Task: estimate the r2SCAN with half a core hole result for an O atom (neighbours Ga at 1.87 Å (which has 4 O), Ga at 1.92 Å (4 O), In at 2.15 Å (6 O)) in amorphous In-Ga-Zn oxide (In:Ga:Zn = 2:1:1) (defect-free, quenched sample 7, 1 eV broadening, energy scale calibrated to ZnO's measured peak) (remark: not checked against measurements; a learned potential made the glass).
Answer: cross section at the 1st of 2 maxima in the O K-edge NEXAFS spectrum 1.24 Mb and O K-edge absorption cross section at the 2nd of 2 peaks 1.02 Mb

Q: What does r2SCAN+rVV10 give for S adatom on clean m-HfO2(-111) (0.76 adsorbates per nm²)?
A: The total Bader charge summed over the adsorbate atoms, net of nuclear charge is -0.13 e, the vacuum-level change caused by the adsorbate is 0.06 eV and the magnitude of the net Hirshfeld spin moment on the adsorbate is 0.00 Bohr magnetons.

Task: estimate the r2SCAN with semicore states result for an O atom (bonded to 1 In and 3 Ga at 1.85 to 2.54 Å) in amorphous oxide with a metal composition of In:Ga:Zn = 4:1:1 (undefected host, quenched structure no. 7) (remark: such values missed their lab check; a learned potential made the glass; the sign means little, as η is near 1).
Answer: ¹⁷O quadrupolar coupling constant C_Q -3.25 MHz

Task: estimate the LAK on r2SCAN geometries result for an O atom (bonded to 3 Ga at 1.88 to 1.90 Å) in amorphous In-Ga oxide (In:Ga = 1:5) (defect-free, quenched sample 6) (remark: such values missed their lab check; a learned potential made the glass).
Answer: ¹⁷O quadrupolar coupling constant C_Q 5.60 MHz

Q: What does harmonic transition-state theory on optB88-vdW//rev-vdW-DF2 give for the reaction H2* → 2 H* on Si-terminated MnP-type RhSi(011) (axes b < a < c) precovered with 15.2 H per nm² (1.58 nm² cell) (remark: the same calculation in rev-vdW-DF2 missed its lab check on clean surfaces' barriers; any barrier to entering the layer is left out)?
A: The common logarithm of the reaction probability per surface collision from the gas phase at 300 °C, layer blocking not included is -4.9.

Q: What does rev-vdW-DF2 give for Al(CH3)I adsorbed on the Al/Cu-terminated (101) surface of θ-CuAl2 (remark: this method missed its lab check)?
A: The E_f (vs. Al(s), CH4(g), HI(g), H2(g)) is -1.39 eV.

Q: What does HISS give for the Se-for-N substitution at a threefold N bonded to three Ga, close to the Al2O3-on-GaN(0001) interface (N-face GaN(000-1)/Al2O3, interface no. 2, 1.2 Å on the GaN side) (remark: one site in one model; not checked against measurements)?
A: The passivation reaction energy (negative if exothermic) exchanging atoms with trigonal Se and N2 molecules (Fermi level at mid-gap of GaN) is -1.37 eV.

Task: estimate the RPBE result for oxygen diffusion in bulk body-centered cubic niobium (remark: the same calculation in r2SCAN missed its lab check).
Answer: ΔE_sub of O relative to the most stable O state there 1.83 eV and interstitial oxygen energy relative to the most stable oxygen state there 0.00 eV

Task: estimate the rev-vdW-DF2//r2SCAN+rVV10 result for the removal of one surface atom as NH3(g) on GaN(10-10) terminated by one OH per top Ga and one H per top N, loaded with 1.0 HF/nm² (cell area 0.99 nm²) (remark: not checked against measurements; a rebuilt layer, which a real surface needn't reach; an upper bound).
Answer: lowest removal energy found among the sites, with any ligands supplied by the surface 0.52 eV

Q: What does PBE0-D3(BJ)//ωB97X-D3(BJ) give for the gas-phase dissociative electron attachment e⁻ + Cu(thd)2 → Cu(thd) + thd⁻ (thd: 2,2,6,6-tetramethyl-3,5-heptanedionato) (remark: not checked against measurements)?
A: The 0 K thermochemical threshold energy is 0.60 eV.

Task: estimate the r2SCAN ΔSCF result for a Ga atom (neighbours O at 1.86, 1.90, 1.94, 2.05 and 2.07 Å; nearest metal Ga at 2.77 Å; 2.53 Å from the defect) at interstitial H (charge +1; as a hydroxyl; nearest metals Ga at 2.5 Å, In at 2.6 Å, In at 2.7 Å, Ga at 2.9 Å and Zn at 3.0 Å) in amorphous oxide with a metal composition of In:Ga:Zn = 1:1:2 (remark: not checked against measurements; a learned potential made the glass; without the cell's charged background, about 0.2 eV higher per unit of positive charge).
Answer: E_B(Ga 2p) − ⟨E_B(Ga 2p, defect-free film)⟩ 0.28 eV

Q: What does r2SCAN molecular dynamics give for one impact of a neutral 25 eV Xe atom on hydrogen-terminated silicon (100) in the 2×1 reconstruction (one H at each end of every dimer) (incident at 0° to the surface normal, trajectory 1.92 Å and 0.14 Å from two Si atoms at 1.2 Å and 2.5 Å below the top respectively, 0 K slab, depth zero at the host's highest atom and increasing inward) (remark: one trajectory, not a mean)?
A: The net potential-energy increase ΔE_p after 1.3 fs is -0.02 eV, the net potential-energy increase ΔE_p after 11.6 fs is 0.03 eV, the net potential-energy increase ΔE_p after 22.3 fs is 0.20 eV, the net potential-energy increase ΔE_p after 33.1 fs is 0.63 eV, the net potential-energy increase ΔE_p after 44.1 fs is 1.85 eV and the net potential-energy increase ΔE_p after 55.1 fs is 4.78 eV.

Task: estimate the HSE06 result for (Sr, Ta) co-doped monoclinic HfO2 (P21/c) with 6.25% Sr and 12.5% Ta on the cation sites (0 GPa, Hf26Ta4Sr2O64 quasirandom supercell, single configuration) (remark: not checked against measurements).
Answer: pseudocubic short-axis length 5.151 angstrom, length of the middle pseudocubic axis 5.188 angstrom and largest pseudocubic lattice parameter 5.314 angstrom

Task: estimate the PBEsol on r2SCAN geometries result for Zn diffusion via vacancies in zirconium diboride in P6/mmm (Zr-substitutional, in a pair with V_Zr, rich limits at Δμ_i = 0 or zero vacancy formation energy, whichever is reached first, without other compounds) (remark: the same calculation in r2SCAN missed its lab check; may not be converged with the cell's size; diffusion in real samples may be far faster).
Answer: E_a for diffusion, equilibrium c_v, Zr-rich 10.45 eV and E_a for diffusion, equilibrium c_v, B-rich 7.20 eV

Task: estimate the ωB97X-D3(BJ) result for gaseous Ta(CH3NCH2)(N(CH3)2)4.
Answer: magnitude of the dipole moment 1.59 D

Task: estimate the HSE06 on r2SCAN geometries result for O_As at the B core of the 30° Shockley partial dislocation in boron arsenide in F-43m (Burgers vector 1/6⟨112⟩, line along ⟨110⟩, glide plane (111), core structure: glide set, with its core atoms paired along the line, one defect per 13.5 Å of line) (remark: the same calculation in r2SCAN missed its lab check in Si; an electronic state is unsure).
Answer: segregation energy to the dislocation with E_F at VBM + 0.12 eV, sign chosen so that positive means attraction 1.86 eV and segregation energy to the dislocation with E_F at VBM + 1.16 eV, sign chosen so that positive means attraction 1.70 eV

Q: What does r2SCAN give for an O atom (bonded to 3 In; 3.23 Å from the defect) at interstitial H (charge +1; as a hydroxyl; nearest metals Ga at 2.4 Å, Zn at 2.7 Å, In at 2.7 Å, Ga at 2.8 Å and In at 3.2 Å) in amorphous oxide with a metal composition of In:Ga:Zn = 3:2:1 (remark: not checked against measurements; a learned potential made the glass; without the cell's charged background, about 0.2 eV higher per unit of positive charge; with the core hole its sign may differ)?
A: The initial-state O 1s core-level shift (CLS) from the mean O binding energy in the defect-free film is -0.17 eV and the O 1s BE shift (initial state only, same atom, defective minus pristine) is -0.05 eV.

Q: What does TASK give for defect complex of an oxygen vacancy and an added chlorine atom near the a-HfO2/a-SiO2 heterointerface (z = 1.2 Å into amorphous HfO2, with z = 0 at interface 1) (remark: one site in one model; a metastable level in HSE06; the glass itself may hold the carrier; includes a wider rearrangement of the stack; the same calculation in HSE06 missed its lab check)?
A: The (+1/0) charge transition level above the a-HfO2 VBM is 4.72 eV.

Q: What does PBEsol give for the band of the antisymmetric C-H stretch of CH3 bonded to Si (6 modes per cell) at the reacting site after the step SiMe3(NMe2) → SiMe3* + NMe2* on bare (110) facet of InAs (simulation cell of 1.6 nm²) (remark: the product may have lower forms)?
A: The harmonic band position averaged over modes with intensities as weights is 3022 cm^-1.

Task: estimate the rev-vdW-DF2//r2SCAN+rVV10 result for the reaction Zr* + 4 F* → Zr vacancy + ZrF4(g) at a top Zr atom (originally bonded to 6 F; already out on the surface, 6.4 Å from its lattice site) on fluorinated (-111)-oriented slab of monoclinic ZrO2 with 18.0 × 10¹⁴ fluorine atoms per cm² (for a reconstructed variant of the surface, lateral cell area 1.33 nm²) (remark: not checked against measurements; the surface has many rebuilt forms, and lower ones may exist; the surface is metastable, as it has a lower form).
Answer: desorption energy of the etching product 2.01 eV

Task: estimate the r2SCAN+rVV10 result for the band of the bend of OH bonded to Ga and In (mixed with the C-C stretch of CH3 bonded to C; the higher in wavenumber of 2 such; 2 modes per cell) at the reacting site after the step O-H* + Si(OEt)4 → O-Si(OEt)3* + EtOH on amorphous InGaZnO4 with 6.9 OH per nm² (1.2 nm² cell) (remark: not checked against measurements; one small patch, and a learned potential made the glass; the product may have lower forms).
Answer: infrared band strength per cell for out-of-plane polarisation 4.4 km/mol

Q: What does CCSD(T)//ωB97X-D3(BJ) give for the gas-phase dissociative electron attachment e⁻ + ScCl2(OSiMe3) → ScCl2⁻ + OSiMe3 (remark: not checked against measurements; spin-contaminated)?
A: The 0 K thermochemical threshold energy is 4.55 eV.

Q: What does PBEsol give for the band of the O-H stretch of weakly hydrogen-bonded OH bonded to Si (one mode per cell) at the reacting site before the step O-SiMe3* + ZrCp(NMe2)3 → O-Zr(C5H5)(NMe2)2* + SiMe3(NMe2) (earlier: SiMe3(NMe2) binds at O-H and loses NMe2 as HNMe2) on α-cristobalite SiO2(101) with 4.9 single silanols per nm² (1.6 nm² cell) (remark: not checked against measurements)?
A: The infrared band strength per cell for out-of-plane polarisation is 16 km/mol.

Task: estimate the r2SCAN on r2SCAN+rVV10 geometries result for a C atom (bonded to 3 H and C; one of 2 alike) of intact adsorbed iPrOH on pristine Pt(111) (adsorbate coverage of 0.94 per nm²).
Answer: net Bader charge of the carbon atom in the ground state 0.03 e, C Bader charge (core-hole state, incl. hole charge) -1.12 e, adsorbate Bader electron gain in the core-hole state (overstates charge transfer) 0.28 and max–min spread in initial-state C 1s chemical shifts among like atoms 0.28 eV